First-principles data

PBE0-D3(BJ) on r2SCAN+rVV10 geometries run on a-SiN:H ([H] = 20 at.%, cell composition Si44N62H26), reaction Si-H + H2 → Si-H + H2 of one molecule with one Si-H bond, at one 1.48 Å bond picked as typical, with the attacked Si bonded to 1 H and 3 N, and the leaving H to 1 Si (remark: barely checked against measurements; the glass is a bond-switching model; other bonds change too; probably about 0.2 eV too low, to judge by coupled cluster on molecules) finished: barrier height ΔE‡ relative to the infinitely separated molecule and glass = 2.45 eV, E_a (from the molecule's lowest state next to the bond) = 2.54 eV
r2SCAN+rVV10 run on hydrogenated amorphous silicon (a-Si:H) containing 10% hydrogen (H12Si108 supercell), reaction Si-Si + H2O → Si-OH + H-Si of one molecule with one Si-Si bond, lowest found in a search over such bonds (remark: barely checked against measurements; a learned potential made the glass; some cells of the glass have a lower form; probably about 0.2 eV too low, to judge by coupled cluster on molecules) finished: barrier height ΔE‡ relative to the infinitely separated molecule and glass = 0.61 eV